r²SCAN gives a dilute Na dopant in FeB-type HfSi a ΔH_sol(Na on Hf site) of 1.36 eV, a ΔH_sol(Na on Hf site) at saturation of 1.50 eV, a change in supercell volume on replacing one hafnium atom with sodium of 4.3 Å^3 and a solute–vacancy binding energy of Na substituting for Hf of 0.19 eV.